Computed values

A neutral vacant nitrogen site (next to 2 Nb and 4 Ti) in triclinic CNNbTi (space group P1̄, No. 2) (32-atom cell, from the pure elements) was studied in r²SCAN+D3(BJ)-ATM (remark: doubtful: it includes the strain energy of another functional's geometry), where its defect formation enthalpy ΔH_f equals 2.51 eV.